Computed values

Formula	System	Method	Remark	Atoms-in-molecules (AIM) charge on I in the ground state [e]	Q$_{Bader}$ of I (final state, incl. core-hole charge) [e]	Bader electrons gained by the adsorbate upon core-hole creation (overestimates the charge transfer)
Mo(110), with half a layer of O in threefold hollows (2×1)	I atom (bonded to Si, and to Mo of the surface) of intact adsorbed SiH2I2, coverage 0.89 per nm²	r2SCAN on r2SCAN+rVV10 geometries	at best metastable, as a reacted form is lower	-0.46	-0.01	0.65